Computed values

crystal	space group	functional	result
Mg2Pd3In	R-3m, rhombohedral	HSEsol	calculated bandgap 0.00 eV
LaRuAsO	P4/nmm, tetragonal	PBEsol+DMFT	maximum long-time d-shell magnetic moment in the paramagnetic phase 0.100 Bohr magnetons; largest instantaneous d-electron local moment 1.478 Bohr magnetons; effective mass enhancement 1.139